[revPBE] PdPtRb4C4 (P-3m1, no. 164) (remark: doubtful: it includes the strain energy of another functional's geometry): energy of formation = -0.1 eV/atom
[r2SCAN] Co4AlSiO8 (F-43m) (remark: doubtful: it includes the strain energy of another functional's geometry): energy of formation = -1.9 eV/atom
[PBEsol] AlSc2N3 (C2/m, no. 12): energy of formation = -1.7 eV/atom
[PET-OMat-S (machine-learned potential)] Pt6SeS5Te6 (P31m, no. 157) (remark: doubtful: it includes the strain energy of another functional's geometry): energy of formation = -0.3 eV/atom
[LDA] Ge2BiSbTe5 (Cm, no. 8) (remark: doubtful: it includes the strain energy of another functional's geometry): energy of formation = 0.0 eV/atom
[PBEsol] TaTiSi2 (Cmmm) (remark: doubtful: it includes the strain energy of another functional's geometry): energy of formation = -0.4 eV/atom
[PBEsol] barium zinc oxysulfide (BaZnOS) (Cmcm, no. 63): energy of formation = -1.9 eV/atom
[PET-OMat-S+D3(BJ) (machine-learned potential)] BiSb5Te9 (Cm, no. 8), 2D form, 1 monolayer: energy of formation = -0.1 eV/atom
[r2SCAN] ZnCdMgO3 (Cm, no. 8): energy of formation = -1.9 eV/atom
[PBEsol+D3(BJ)] Ga3InSe2S2 (P3m1, no. 156) (remark: doubtful: it includes the strain energy of another functional's geometry): energy of formation = -0.6 eV/atom
[PBE] RuGeO4 (Cmmm) (remark: doubtful: it includes the strain energy of another functional's geometry): energy of formation = -1.1 eV/atom
[PET-MAD-S 1.6 (machine-learned potential)] MgAgAs-type PbAuY: energy of formation = -0.8 eV/atom
[rev-vdW-DF2] PtSSe (P3m1), sheet, 1 layer: energy of formation = -0.3 eV/atom
[rSCAN] Nb2Hf4CN5 (P-3m1, no. 164): energy of formation = -1.6 eV/atom
[MACE-MPA-0+D3(BJ) (machine-learned potential)] GaAl2In9Se12 (P31m, no. 157): energy of formation = -0.5 eV/atom
[PET-OMat-S+D3(BJ) (machine-learned potential)] HfSSe (Cm, no. 8): energy of formation = -1.5 eV/atom
[PBE] ferroelectric LN (R3c, no. 161): energy of formation = -2.6 eV/atom; vs observed: formation enthalpy = -1338 kJ/mol
[PET-OMat-S (machine-learned potential)] Ga3AlAs2Bi2 (Pm, no. 6): energy of formation = -0.1 eV/atom
[LDA] In4As2PSb (P-42m, no. 111): energy of formation = -0.2 eV/atom
[PBEsol] GeTiO3, 2D form: energy of formation = -2.3 eV/atom
[SevenNet-l3i5 (machine-learned potential)] orthorhombic strontium zirconium oxide (Pnma, no. 62): energy of formation = -3.2 eV/atom; vs observed: formation enthalpy = -1778.2 kJ/mol (298 K)
[LDA] iridium(III) bromide (IrBr3) (C2/m, no. 12) (remark: doubtful: it includes the strain energy of another functional's geometry): energy of formation = -0.6 eV/atom; vs observed: formation enthalpy = -177.8 kJ/mol, or -0.4607 eV/atom (298.15 K)
[LDA] Pt2Se3Te (P3m1, no. 156), 2D form, 1 monolayer: energy of formation = -0.2 eV/atom
[r²SCAN+rVV10] Cr2Hf (P6_3/mmc, no. 194) (remark: doubtful: it includes the strain energy of another functional's geometry): energy of formation = 0.1 eV/atom